* Hf4SiP in P4/mcc, Zr substituting for Hf, 1 in 16: r²SCAN+D3(BJ)-ATM+SOC electronic density of states near the Fermi level (within about 0.4 eV) 0.366 states/eV per atom
* NbMoCo6 in Pmm2: r2SCAN meta-GGA electronic density of states near the Fermi level (within about 0.4 eV) 0.855 states/eV per atom, spin polarisation of the electronic states near the Fermi level -40.97 %, largest atomic spin magnetic moment 1.392 μ_B
* Zr7TiCo4 in P1, middle pair: HSE06 hybrid DFT electronic density of states near the Fermi level (within about 0.4 eV) 0.782 states/eV per atom
* W5Si3 in C2/c, point defect Cd_W (6-fold site), 1 out of 20: HSE06 hybrid DFT electronic density of states near the Fermi level (within about 0.4 eV) 0.424 states/eV per atom